r2SCAN meta-GGA predicts that the 12 O atoms (those within 4 Å of the defect) at an O vacancy (charge 0; the missing O was bonded to 2 In and 2 Zn; nearest metals Zn at 1.5 Å, In at 1.9 Å, In at 2.3 Å, Zn at 2.3 Å and Zn at 3.5 Å) in non-crystalline In–Ga–Zn oxide with [In]:[Ga]:[Zn] = 3:1:1 (remark: not checked against measurements; a learned potential made the glass; it may ionize in a larger cell) has an average initial-state O 1s core-level binding energy shift relative to the same atoms in the defect-free structure of 0.05 eV.
r2SCAN meta-GGA gives the 12 O atoms (those within 4 Å of the defect) at an O vacancy holding one H (charge +1; as H on metal; the missing O was bonded to 2 In and 2 Ga; nearest metals Ga at 1.9 Å, Ga at 2.2 Å, In at 2.4 Å, In at 2.4 Å and Zn at 3.5 Å) in non-crystalline In–Ga–Zn oxide with [In]:[Ga]:[Zn] = 2:3:1 (remark: not checked against measurements; a learned potential made the glass; without the cell's charged background, about 0.2 eV higher per unit of positive charge) an average initial-state O 1s core-level binding energy shift relative to the same atoms in the defect-free structure of 0.22 eV.
r2SCAN meta-GGA predicts that the 11 non-hydroxyl O atoms (those within 4 Å of the defect) at interstitial H (charge -1; as a hydroxyl; nearest metals Zn at 2.3 Å, Zn at 2.4 Å, Zn at 2.4 Å, In at 2.7 Å and Zn at 2.8 Å) in amorphous oxide of In and Zn in the atomic ratio 1:3 (remark: not checked against measurements; a learned potential made the glass; it may ionize in a larger cell; metals trap two of the electrons, and in HSE06 such forms are almost never as stable as charge +1; includes a lasting rearrangement of the glass; without the cell's charged background, about 0.2 eV higher per unit of positive charge) has an average initial-state O 1s core-level binding energy shift relative to the same atoms in the defect-free structure of -0.17 eV.
r2SCAN meta-GGA predicts that the 91 O atoms in amorphous In-Ga-Zn oxide (In:Ga:Zn = 2:1:2) (defect-free, quenched sample 5) (remark: not checked against measurements; a learned potential made the glass) has a mean O 1s core-level binding-energy shift in the initial-state approximation for the 3 sites coordinated by 2 Ga and 1 Zn, referenced to the mean of all O sites of 0.23 eV, a mean O 1s core-level binding-energy shift in the initial-state approximation for the 3 sites coordinated by 1 Ga and 2 Zn, referenced to the mean of all O sites of 0.00 eV, a mean O 1s core-level binding-energy shift in the initial-state approximation for the 3 sites coordinated by 1 Ga and 3 Zn, referenced to the mean of all O sites of 0.07 eV, a mean O 1s core-level binding-energy shift in the initial-state approximation for the 7 sites coordinated by 2 In and 1 Ga, referenced to the mean of all O sites of -0.12 eV, a mean initial-state O 1s BE shift from the all-site mean for the 7 sites with 2 In, 1 Ga and 1 Zn nearest neighbours of -0.08 eV and a mean O 1s core-level binding-energy shift in the initial-state approximation for the 6 sites coordinated by 2 In and 1 Zn, referenced to the mean of all O sites of -0.42 eV.
r2SCAN meta-GGA predicts that the 19 O atoms (those within 4 Å of the defect) at an O vacancy with one H 3.4 Å away (charge -1; as H on metal; the missing O was bonded to 3 In and 1 Ga; the metals nearest to the vacant site are Ga at 1.5 Å, Zn at 1.9 Å, Ga at 2.2 Å, Zn at 3.2 Å and Ga at 3.3 Å) in InGaZnO4 in the amorphous state (remark: not checked against measurements; a learned potential made the glass; metals trap two of the electrons, and in HSE06 such forms are almost never as stable as charge +1; without the cell's charged background, about 0.2 eV higher per unit of positive charge) has an average initial-state O 1s core-level binding energy shift relative to the same atoms in the defect-free structure of -0.10 eV.
r2SCAN meta-GGA gives the 17 non-hydroxyl O atoms (those within 4 Å of the defect) at an O vacancy holding two H (charge +2; as one H on metal and a hydroxyl; the missing O was bonded to 2 Ga and 1 Zn; nearest metals Ga at 1.7 Å, Zn at 2.1 Å, Ga at 2.9 Å, Ga at 3.1 Å and Zn at 3.3 Å) in non-crystalline In–Ga–Zn oxide with [In]:[Ga]:[Zn] = 1:2:1 (remark: not checked against measurements; a learned potential made the glass; includes a lasting rearrangement of the glass; without the cell's charged background, about 0.2 eV higher per unit of positive charge) an average initial-state O 1s core-level binding energy shift relative to the same atoms in the defect-free structure of 0.22 eV.
r2SCAN meta-GGA predicts that the 9 O atoms (those within 4 Å of the defect) at an O vacancy holding one H (charge +1; as H on metal; the missing O was bonded to 1 Ga and 2 Zn; nearest metals Zn at 1.7 Å, Zn at 1.8 Å, Ga at 2.9 Å, Zn at 3.0 Å and Zn at 3.5 Å) in amorphous oxide of Ga and Zn in the atomic ratio 1:5 (remark: not checked against measurements; a learned potential made the glass; without the cell's charged background, about 0.2 eV higher per unit of positive charge) has an average initial-state O 1s core-level binding energy shift relative to the same atoms in the defect-free structure of 0.05 eV.
r2SCAN meta-GGA predicts that the 11 non-hydroxyl O atoms (those within 4 Å of the defect) at interstitial H (charge -1; as a hydroxyl; nearest metals Ga at 2.4 Å, Ga at 2.5 Å, In at 2.6 Å, Ga at 3.0 Å and Ga at 3.1 Å) in amorphous oxide of In and Ga in the atomic ratio 1:5 (remark: not checked against measurements; a learned potential made the glass; metals trap two of the electrons, and in HSE06 such forms are almost never as stable as charge +1; without the cell's charged background, about 0.2 eV higher per unit of positive charge) has an average initial-state O 1s core-level binding energy shift relative to the same atoms in the defect-free structure of -0.14 eV.
r2SCAN meta-GGA gives the 13 O atoms (those within 4 Å of the defect) at an O vacancy holding one H (charge -1; as H on metal; the missing O was bonded to 1 In and 2 Ga; nearest metals Ga at 1.8 Å, Ga at 2.0 Å, In at 2.5 Å, Zn at 3.3 Å and Ga at 3.4 Å) in amorphous In-Ga-Zn oxide (In:Ga:Zn = 1:4:1) (remark: not checked against measurements; a learned potential made the glass; it may ionize in a larger cell; metals trap two of the electrons, and in HSE06 such forms are almost never as stable as charge +1; without the cell's charged background, about 0.2 eV higher per unit of positive charge) an average initial-state O 1s core-level binding energy shift relative to the same atoms in the defect-free structure of 0.00 eV.
r2SCAN meta-GGA gives the 13 O atoms (those within 4 Å of the defect) at interstitial H (charge -1; as H on metal; nearest metals Zn at 1.7 Å, Zn at 1.7 Å, Zn at 3.2 Å, Ga at 3.3 Å and Ga at 3.3 Å) in amorphous oxide of Ga and Zn in the atomic ratio 1:1 (remark: not checked against measurements; a learned potential made the glass; usually not the lowest form at this charge; without the cell's charged background, about 0.2 eV higher per unit of positive charge) an average initial-state O 1s core-level binding energy shift relative to the same atoms in the defect-free structure of -0.14 eV.
r2SCAN meta-GGA predicts that the 13 O atoms (those within 4 Å of the defect) at interstitial H (charge -1; as H on metal; nearest metals In at 1.7 Å, Ga at 2.6 Å, In at 2.8 Å, In at 3.0 Å and In at 3.4 Å) in amorphous In-Ga oxide (In:Ga = 2:1) (remark: not checked against measurements; a learned potential made the glass; usually not the lowest form at this charge; includes a lasting rearrangement of the glass; without the cell's charged background, about 0.2 eV higher per unit of positive charge) has an average initial-state O 1s core-level binding energy shift relative to the same atoms in the defect-free structure of -0.03 eV.
r2SCAN meta-GGA gives the 13 O atoms (those within 4 Å of the defect) at an O vacancy (charge +2; the missing O was bonded to 2 In and 2 Zn; nearest metals Zn at 2.1 Å, Zn at 2.3 Å, In at 2.4 Å, In at 2.4 Å and Zn at 2.8 Å) in amorphous oxide of In and Zn in the atomic ratio 1:2 (remark: not checked against measurements; a learned potential made the glass; includes a lasting rearrangement of the glass; without the cell's charged background, about 0.2 eV higher per unit of positive charge) an average initial-state O 1s core-level binding energy shift relative to the same atoms in the defect-free structure of 0.07 eV.